PdPtSe$_{4}$ (#14) by r2SCAN meta-GGA (remark: doubtful: the cell and its end members may not have kept one structure) → energy of mixing ΔE$_{mix}$ (reference states: PdSe$_{2}$ and PtSe$_{2}$, both in space group Pbca) 7.970 meV per atom